compound	symmetry	system	theory	remark	result	observed
PtAuSb2	P-3m1	-	PET-OMat-S (machine-learned potential)	-	lowest optical phonon frequency at Γ (imaginary shown as negative) 39.36 cm^-1	-
BaGa4O7	Pmn21	+1% biaxial strain in the (001) plane	HSE06	-	volume per atom 15 A^3/atom	-
MnCu4Hg5	P4/mmm	-1.2% biaxial strain in the (001) plane	PBEsol+DMFT	-	largest screened d-shell local moment in the paramagnetic phase 3.564 Bohr magnetons; max. instantaneous d moment 3.664 Bohr magnetons	-
ZnTe	P6422	-3% biaxial strain in the (10-10) plane, other dimensions held	r2SCANh	-	calculated lowest direct bandgap 1.610 eV	unstrained ZnTe (F-43m): band gap 2.26 eV (298 K)
Ta6TiV3Ag2	I4mm	-	PBEsol	-	E_f 0.2 eV atom⁻¹	-
Bi2CN2O2	P63/mmc	-	GAM	doubtful	me* 0.78 m0	-
TiReSe4	P2/m	-	MVS	-	calculated E_gap 0.0 eV	-
BaLaPSe	R3m	-	r²SCAN	-	volume per atom 32 A^3/atom	-
K3Tl2Br5	I4/mmm	-	MACE-MPA-0 (machine-learned potential)	-	lowest optical phonon frequency at Γ (imaginary shown as negative) 12.67 cm^-1	-
YZnGa	Imm2	-	LDA	doubtful: it includes the strain energy of another functional's geometry	total energy with respect to the P63/mmc structure 7.39 meV atom⁻¹	-
Y4Ni4Ga	C2/m	-	r²SCAN	-	volume per atom 19 A^3/atom	-
Ni7Sn	P-6m2	-3.6% biaxial strain in the (0001) plane, other dimensions held	SCAN+rVV10	-	magnetization M 0.4 Bohr magnetons per atom	-